At the r2SCAN level, Hf36F in P-3m1 (no spin) shows a formation energy of -0.1 eV/atom.

According to HSE06, orthorhombic BaSr3Ti4O12 in Amm2 has a density of 5.37 g/cm³.

According to HSE06+D3, tetragonal Na2InAlS4 in I-4 has a formation energy of -1.2 eV/atom.

At the r2SCAN level, cubic Y3ScO6 in Ia-3 shows a bulk modulus of 153 GPa.

At the r2SCAN+rVV10, against HSE06's band edges level, a missing O atom (VO) in orthorhombic Rb4SnO3 in Pbca shows a defect's deepest level, from the nearer band edge of 1.38 eV and a O vacancy's donor level below the conduction-band bottom of 1.60 eV.

According to r2SCAN, rhombohedral Sr2Ca(PO4)2 in R-3m has a shear modulus of 51 GPa and a Young's modulus of 131 GPa.

At the PBEsol level, TiMoC2 in R-3m shows a bulk modulus of 318 GPa.

At the r2SCAN level, rhombohedral FeCo6(0001) in R-3 (remark: on (0001), next to Co) shows a barrier to splitting gaseous N2 in r2SCAN of 1.34 eV, a barrier to splitting adsorbed N2 in r2SCAN of 1.69 eV and a transition-state energy for splitting N2 in r2SCAN of 1.335 eV.

According to r2SCAN, a C interstitial (C_i) in tetragonal Ti4N5 in I4/m has a binding energy of one added C atom of -2.30 eV, a volume that one added C atom takes up of 3.9 Å³ and a change of the cell's net moment with one C atom added of 0.00 μB.

At the HSEsol level, monoclinic BaCa7Sn4Se16 in C2/m shows a calculated band gap of 1.1 eV.

According to r2SCAN, orthorhombic KBiClF3 in Pbca has a volume of 19 Å³/atom.

According to r2SCAN, the (10-10) surface of KCuTe in P63/mmc has a surface energy of 0.4 J/m2.